DFT results

Crystal	Symmetry	Method	Result
KNaO	P4/nmm	r2SCAN	elastic stiffness C11 79.6 GPa; elastic stiffness C12 10.7 GPa; elastic stiffness C13 33.2 GPa; elastic stiffness C33 72.5 GPa; elastic stiffness C44 13.6 GPa; elastic stiffness C66 22.8 GPa
Sc4SiTe3	I4/mmm	r2SCAN	elastic stiffness C11 170 GPa; elastic stiffness C12 23.9 GPa; elastic stiffness C13 26.0 GPa; elastic stiffness C33 123 GPa; elastic stiffness C44 29.8 GPa; elastic stiffness C66 31.9 GPa
Mg2PtAu6	C2/m	r2SCAN	elastic stiffness C44 51.8 GPa; elastic stiffness C55 35.2 GPa; elastic stiffness C66 51.3 GPa; elastic stiffness C15 -3.5 GPa; elastic stiffness C25 6.5 GPa; elastic stiffness C35 -1.3 GPa
KUO2(NO3)3	C2/c	r2SCAN	elastic stiffness C44 4.3 GPa; elastic stiffness C55 7.5 GPa; elastic stiffness C66 3.9 GPa; elastic stiffness C15 -5.6 GPa; elastic stiffness C25 -1.5 GPa; elastic stiffness C35 2.1 GPa
La4Zr3O12	P-1	r2SCAN	elastic stiffness C11 233 GPa; elastic stiffness C12 125 GPa; elastic stiffness C13 115 GPa; elastic stiffness C22 252 GPa; elastic stiffness C23 106 GPa; elastic stiffness C33 218 GPa
Y4IrIn	F-43m	r2SCAN	elastic stiffness C11 115 GPa; elastic stiffness C12 44.3 GPa; elastic stiffness C44 29.5 GPa
NiCu2Au2	C2/m	r2SCAN	elastic stiffness C46 -9.9 GPa
Ca4RhBi	C2/c	r2SCAN	elastic stiffness C46 2.5 GPa
C10H24AlN3	P-1	r2SCAN+rVV10	elastic stiffness C45 1.4 GPa; elastic stiffness C46 1.5 GPa; elastic stiffness C56 -1.0 GPa
CaMg5Sb4	P-3m1	r2SCAN+rVV10	elastic stiffness C11 83.7 GPa; elastic stiffness C12 37.5 GPa; elastic stiffness C13 22.7 GPa; elastic stiffness C33 82.1 GPa; elastic stiffness C44 21.3 GPa; elastic stiffness C14 -4.3 GPa
Zr2VPd4As4	Pm	r2SCAN	elastic stiffness C11 179 GPa; elastic stiffness C12 98.6 GPa; elastic stiffness C13 87.2 GPa; elastic stiffness C22 194 GPa; elastic stiffness C23 98.1 GPa; elastic stiffness C33 238 GPa
Ta3WMo	P-1	r2SCAN	elastic stiffness C11 340 GPa; elastic stiffness C12 179 GPa; elastic stiffness C13 182 GPa; elastic stiffness C22 345 GPa; elastic stiffness C23 185 GPa; elastic stiffness C33 340 GPa